First-principles data

monoclinic Pd₂Ni (space group C2/m), (100)-oriented surface, d_slab = 9.8 Å | PBEsol | mean nearest-neighbor separation 2.490 Å | separation of the film's two opposite outermost atomic planes 9.046 Å | shortest interatomic distance d_min 2.417 Å
monoclinic ZrTeS₄ (space group C2/m), sheet, 5 monolayers | HSE06+D3 | mean nearest-neighbor separation 2.577 Å | thickness between the outermost atoms 27.01 Å | mean interlayer d-spacing 6.021 Å